* InLaS3 (Pnma), In interstitial (In(i)): r2SCAN with HSE06 band edges (remark: further charges may be stable) transition level above valence band (+3/+1) 1.11 eV, transition level below conduction band (+3/+1) 0.68 eV
* WCaBa2N4 (Fddd), (001)-oriented surface, terminated by Ba over Ca, from the bulk band edges: DFT-HSE06 electron affinity 0.3 eV
* Al12Rh4Ca3 (P6_3/mmc), (10-11)-oriented surface, terminated by Al over 2 Ca: DFT-r2SCAN work function 3.2 eV
* wurtzite aluminum arsenide (P6_3mc), Ge at the As position (Ge(As)): r2SCAN with HSE06 band edges transition level above valence band (0/-1) 0.23 eV, transition level below conduction band (0/-1) 2.17 eV
* 6H-rubidium magnesium fluoride, S at the F position (S(F)), site 12k at 0.17 0.33 0.58: r2SCAN with HSE06 band edges transition level above valence band (0/-1) 5.24 eV, transition level below conduction band (0/-1) 4.06 eV
* C12H12BN8Tl (P-1), (-111)-oriented surface, terminated by N (out of C2N2H) over H (out of C2H), CH (out of CH2), C, H, H (out of CH2), 2 H, 2 C (out of C2H), C2NH (out of C2N2H) and N, from the bulk band edges: r2SCAN+rVV10 electron affinity 2.1 eV
* Bi3SbO7 (P-1), O vacancy, site 2i at 0.47 0.38 0.18: DFT-HSE06 (remark: further charges may be stable) transition level above valence band (+2/0) 2.11 eV, transition level below conduction band (+2/0) 1.42 eV
* NdGa3(BO3)4 (R32), Ga vacancy: r2SCAN with HSE06 band edges zero phonon line (electron capture at charge -2) 4.07 eV, relaxation energy (electron capture at charge -2) 1.50 eV, mean phonon energy (electron capture at charge -2) 93 meV, lower bound on the Huang Rhys factor (electron capture at charge -2) 16.1, classical barrier to nonradiative capture (electron capture at charge -2) 1.11 eV, emission peak if radiative (electron capture at charge -2) 2.58 eV
* Ga4AgCu (P4/mmm), (101)-oriented surface, terminated by Ga over Ga and CuAg: DFT-r2SCAN surface energy 0.8 J/m²
* Ir2MnCr (P4/mmm), (111)-oriented surface, terminated by Ir2MnCr over Ir2MnCr: DFT-r2SCAN work function 4.8 eV
* InRhBa6 (C2/m): r2SCAN+rVV10 volume 51 Å³ per atom
* Al2BaGe2 (Pnma), (100)-oriented surface, terminated by a half-occupied layer of Ba over Ge: DFT-r2SCAN surface energy 0.8 J/m²
* HfO2 (Pca21), Mg on Hf's site next to Ta on Hf's site: DFT-HSE06 (remark: some electrons of Mg_Hf–Ta_Hf(-7) may be the host's own; Mg_Hf–Ta_Hf(-7) may not be converged; some electrons of Ta_Hf(-5) may be the host's own; Ta_Hf(-5) may not be converged) binding energy (positive if they attract) (Fermi level at the conduction band's bottom) -1.38 eV
* monoclinic cobalt diarsenide, (010)-oriented surface, terminated by As over Co: DFT-r2SCAN surface energy 1.4 J/m²
* CdGe0.125Si0.875P2 (I-42d), random solid solution: DFT-HSE06 calculated band gap 2.0 eV
* chalcopyrite silver gallium diselenide, F at the Se position (F(Se)): DFT-HSE06 (remark: further charges may be stable) transition level above valence band (+1/-1) 1.34 eV, transition level below conduction band (+1/-1) 0.06 eV
* Bi2(SeO3)3 (bismuth selenite) (P2_1/c), O interstitial (O(i)): r2SCAN with HSE06 band edges (remark: further charges may be stable) transition level above valence band (0/-2) 2.68 eV, transition level below conduction band (0/-2) 2.10 eV
* CuAg2AsO4 (P1), Mg at the Cu position (Mg(Cu)), in the growth that favours it most: r2SCAN with HSE06 band edges formation energy with Fermi level in mid gap 0.56 eV
* SmPm3O6 (R-3): DFT-r2SCAN formation energy -3.7 eV per atom
* TiV2C (Cmcm), (001) surface, ending in half a plane of V over V and, on the other side, ending in half a plane of V over TiC: DFT-r2SCAN mean surface energy 3.04 J/m², mean tensile surface stress averaged over directions 3.7 N/m
* Mo2InBi3O12 (C2/c), Sn at the In position (Sn(In)): r2SCAN with HSE06 band edges (remark: further charges may be stable) emission width at 300 K (hole capture at charge 0) 0.63 eV
* AlN, Cr migration by the interstitial mechanism, wurtzite, charge +3, unpaired electrons: 3: DFT-r2SCAN (remark: this method missed its lab check) migration barrier (within the (0 0 1) plane) 2.41 eV
* Ge3O4 (P4_2/mbc), (110)-oriented surface, terminated by Ge over O: DFT-r2SCAN outer atoms move out from slab middle (Ge) -0.37 Å
* Nb3SeI7 (P3m1): r2SCAN+rVV10 exfoliation energy 18.9 meV/Å², exfoliation energy 87 meV/atom, layer step in vacuum level 0.87 eV, layer thickness between outermost nuclei 3.72 Å, layer strain when freed 0.0 %